Simulation summary

Calculations on Te on Se's site in As2Se3 (C2/m) (on the 4i site with 3 As neighbours at a mean 2.62 Å) with DD-RSH-CAM (remark: a lower state may be missing; this method missed its lab check) yield an only stable charge state of 0.00 e.
Calculations on substitutional cerium on the aluminum site (Ce(Al)) in ordered In0.5Al0.5P (#115) with DD-RSH-CAM (remark: not checked against measurements) yield an only stable charge state of 0.00 e.
Calculations on substitutional gadolinium on the aluminum site (Gd(Al)) in ordered In0.25Al0.75P (#215) (an ordered alloy) with r2SCAN with HSE06 band edges yield an only stable charge state of 0.00 e.